DFT results

Task: estimate the DFT (PBEsol) result for FeB-type MnB (space group Pnma) (at 3 GPa).
Answer: longest B–neighbour distance in the first coordination sphere 1.794 Å and (V − V0)/V0 -1.056 %